Calculated properties

DFT (r2SCAN) run on Au1 Hf4 N2 P1 [P-6m2] finished: unscreened Drude plasma energy = 3.42 eV, minimum Drude plasma frequency over polarization directions = 2.08 eV, energy of the lowest-lying plasmon = 15.69 eV, plasmonic figure of merit −ε′/ε″ at 633 nm = 0.17, solar absorptance α_s (opaque) = 43 %, daylight transmittance of a 10 nm film = 27 %